Within r2SCAN+D3(BJ)-ATM, a neutral missing hydrogen atom in Br2 Cl1 Cs4 H1 (No. 10) (simulation box of 32 atoms) is found to have a total spin magnetic moment of the cell of 1 Bohr magnetons and a largest atomic spin magnetic moment of 0.025 Bohr magnetons.
Phosphorus replacing sulfur (site 4 of 5) in Ga8 S5 Te3 (No. 1) (on 1 of 10 sublattice sites) was studied in vdW-DF (remark: doubtful), where its total spin magnetic moment of the cell equals 0.238 Bohr magnetons and its largest atomic spin magnetic moment equals 0.052 Bohr magnetons.